Nb2WSe4S2 (space group Cm, monoclinic) was studied in rVV10, where its density of states within about 0.4 eV of the Fermi level equals 0.346 states/eV per atom.

Within PBEsol, the neutral strontium self-interstitial in Sr2Cu4ZnSi3 (space group P-4m2, tetragonal) (calculated in a cell of 30 atoms) is found to have a density of states within about 0.4 eV of the Fermi level of 0.387 states/eV per atom.

Within r2SCAN+D3(BJ), a phosphorus substitutional on selenium (site 1 of 5) in Ta2W3S5Se5 (space group Cm, monoclinic) (1/15 substitution) is found to have a density of states within about 0.4 eV of the Fermi level of 0.286 states/eV per atom.

Within HSE06, Ti8In19Hg (space group Cmmm, orthorhombic) (remark: doubtful: the average over energy may be far from the value at the Fermi level itself, and can even change the other way) is found to have a density of states within about 0.4 eV of the Fermi level of 0.524 states/eV per atom.

Within r2SCAN+rVV10, a cobalt substitutional on nickel in YNi4Zn8 (space group C2/m, monoclinic) (1/8 substitution) is found to have a density of states within about 0.4 eV of the Fermi level of 0.528 states/eV per atom.

A neutral vacant antimony site in HfZrSbAs (space group P63mc, hexagonal) (calculated in a cell of 32 atoms) was studied in HSE06, where its density of states within about 0.4 eV of the Fermi level equals 0.324 states/eV per atom.

ScMn4Al8 (space group C2/m) was studied in optPBE-vdW, where its density of states within about 0.4 eV of the Fermi level equals 0.702 states/eV per atom.

A neutral vacant gallium site (5-fold site) in Ca2CuGa3Al4 (space group P-4m2, tetragonal) (calculated in a cell of 30 atoms) was studied in HISS, where its density of states within about 0.4 eV of the Fermi level equals 0.261 states/eV per atom.

A selenium substitutional on sulfur in PtPS (space group P213, cubic) (1/16 substitution) was studied in PBEsol, where its density of states within about 0.4 eV of the Fermi level equals 0.473 states/eV per atom.

Within r2SCAN+rVV10, a sulfur substitutional on tellurium (site 3 of 4) in Nb2MoSe2Te4 (space group P3m1, trigonal) (1/16 substitution) (remark: doubtful: the cells may differ in a second way, such as a distortion that only some of them made, so their differences needn't come from the stated change) is found to have a density of states within about 0.4 eV of the Fermi level of 0.561 states/eV per atom.

Cu8In3Sn (space group Cm, monoclinic) was studied in PBEsol, where its density of states within about 0.4 eV of the Fermi level equals 0.231 states/eV per atom.

Within WC, a tungsten substitutional on chromium in CrAl3 (space group I4/mmm, tetragonal) (1/8 substitution) is found to have a density of states within about 0.4 eV of the Fermi level of 0.415 states/eV per atom, a spin polarisation near the Fermi level of -3.30 %, a net spin moment of the cell of 0.904 μB and a largest spin moment on one atom of 2.134 μB.

MgLaCoAl2 (space group P4/mmm) was studied in LDA, where its density of states within about 0.4 eV of the Fermi level equals 0.423 states/eV per atom.

A neutral tungsten antisite on the ruthenium site (site 1 of 4) in Ta2WRu9 (space group P4/mmm, tetragonal) (calculated in a cell of 48 atoms) was studied in PBEsol, where its density of states within about 0.4 eV of the Fermi level equals 1.015 states/eV per atom.

Within WC, A15 Ta3Au (space group Pm-3n, cubic) is found to have a density of states within about 0.4 eV of the Fermi level of 1.122 states/eV per atom.

BaYMnS4 (space group P21/m) was studied in BEEF-vdW, where its density of states within about 0.4 eV of the Fermi level equals 0.284 states/eV per atom, its spin polarisation near the Fermi level equals 99.76 % and its largest spin moment on one atom equals 3.418 μB.